First-principles data

CdPSe3 on PtTeSe by r2SCAN+rVV10 → binding energy E_b 13.75 meV Å⁻², interlayer separation 3.442 Å, dipole-induced potential step at the interface -0.147 eV
C49 ZrSi2(010)/antifluorite Be2C(111) interface by r2SCAN+rVV10 → closest atomic contact across the interface 2.06 Å, interfacial dipole shift 1.20 eV
fcc Cu(100)/cubic VN(100) interface by r2SCAN+rVV10 → ideal work of separation (W_sep) 1.86 J/m2, closest atomic contact across the interface 2.07 Å, contact potential difference 0.90 eV
cubic Si(100)/chalcopyrite CuAlTe2(001) interface by r2SCAN+rVV10 → closest atomic contact across the interface 2.32 Å
Ti5Si3/Si(001) contact by r2SCAN with HSE06 band edges (remark: this method failed its lab check) → n-type SBH 0.26 eV, p-type SBH 0.86 eV
CaCO3(10−14)/CuPd(110) interface by r2SCAN+rVV10 with HSE06 band edges → n-type SBH 3.96 eV
P4/mbm Hf3Si2(100) on I4/mmm Ba4As2O(001) by r2SCAN+rVV10 (remark: this method failed a lab check: work of separation) → ideal work of separation (W_sep) 1.81 J/m2
GaN with an a-Al0.5Ca0.5O0.76N0.33 overlayer by dielectric-dependent PBE0 (remark: a learned potential made the glass) → calculated E_g,ins 4.352 eV
Rh3Se8/AlN(000-1) contact by r2SCAN with HSE06 band edges (remark: this method failed its lab check) → n-type SBH 3.50 eV, p-type SBH 2.11 eV
In_Si substitutional impurity at the CoSi(001)∥Si(001) interface, areal density 0.67 × 10¹⁴ cm⁻² by r2SCAN meta-GGA (remark: the contact is strongly strained; the reference site may not be converged; an idealized interface; this method failed its lab check) → E_seg (from bulk Si) -1.56 eV, ΔE_seg (CoSi bulk → interface) -3.12 eV
tetragonal TiAl(101)/monoclinic TiS3(001) interface by r2SCAN+rVV10 (remark: this method failed a lab check: work of separation) → ideal work of separation (W_sep) 2.24 J/m2
TiSe on GaN(0001) by r2SCAN with HSE06 band edges (remark: this method failed its lab check) → n-type SBH 0.19 eV, p-type SBH 2.96 eV
orthorhombic perovskite YScO3(100)/face-centered cubic Pd(110) interface by r2SCAN+rVV10 (remark: this method missed its lab check) → bulk static ε_r of the film material along the surface normal 20.6, clamped-ion bulk permittivity of the film material in the film thickness direction 4.44
GaN with an a-La0.7Ti0.3ON0.43 overlayer by r2SCAN with hybrid band edges (remark: a learned potential made the glass; this method failed a lab check: barrier for electrons) → conduction band offset (La0.7Ti0.3ON0.43 relative to GaN) 1.162 eV
pyrochlore-type La2Zr2O7(110)/cubic antiperovskite Sr3BiN(110) interface by r2SCAN+rVV10 → ideal work of separation (W_sep) 0.82 J/m2, closest atomic contact across the interface 2.29 Å, interfacial dipole shift 0.55 eV
R-3m RbHoS2(10-14) on P-3m1 MgCl2(0001) by r2SCAN+rVV10 with HSE06 band edges (remark: 4f levels left out) → valence-band offset (RbHoS2 minus MgCl2) 4.14 eV, conduction-band offset (RbHoS2 minus MgCl2) 0.30 eV
cubic TmAu(111)/rhombohedral Sb2Te3(0001) interface by r2SCAN+rVV10 (remark: this method failed a lab check: work of separation) → ideal work of separation (W_sep) 2.33 J/m2
InAsSb (Sb fraction 0.875)/InGaSb (In fraction 0.9375) heterostructure, strained to InSb (001) by HSE06+SOC (remark: a layer has next to no gap) → conduction-band offset (In0.9375Ga0.0625Sb minus InAs0.125Sb0.875) 0.142 eV, valence-band offset (InAs0.125Sb0.875 minus In0.9375Ga0.0625Sb) -0.021 eV, calculated bandgap of InAs0.125Sb0.875 -0.097 eV, calculated bandgap of In0.9375Ga0.0625Sb 0.025 eV
W3Ti/a-ZrO2 gate stack by r2SCAN meta-GGA (remark: a learned potential made the glass) → work function of the metal surface exposed by separating the interface 3.869 eV, unrelaxed W_sep 3.630 J/m2
GaAsP (P fraction 0.875)/AlGaP (Al fraction 0.3125) heterostructure, strained to GaP (001) by HSE06+SOC → conduction-band offset (Al0.3125Ga0.6875P minus GaAs0.125P0.875) -0.171 eV, valence-band offset (GaAs0.125P0.875 minus Al0.3125Ga0.6875P) 0.293 eV, calculated bandgap of GaAs0.125P0.875 2.095 eV, calculated bandgap of Al0.3125Ga0.6875P 2.218 eV
TiCr2/Ge(110) contact by r2SCAN with HSE06 band edges (remark: this method failed its lab check) → n-type SBH 0.48 eV, p-type SBH 0.18 eV
ErSi/Ge(001) contact by r2SCAN with HSE06 band edges (remark: 4f levels left out) → n-type SBH 0.40 eV, p-type SBH 0.25 eV
Ge substituting for Si at the Al(001)/Si(001) interface, areal density 1.69 × 10¹⁴ cm⁻² by r2SCAN meta-GGA (remark: the contact is strongly strained; an idealized interface; this method failed its lab check) → energy change on moving the impurity from the main interface site to a substitutional site in the aluminum interior 0.71 eV
orthorhombic GeSe(001)/trigonal CaMg2As2(0001) by r2SCAN+rVV10 with HSE06 band edges → valence-band offset (GeSe minus CaMg2As2) 0.02 eV, conduction-band offset (GeSe minus CaMg2As2) -0.49 eV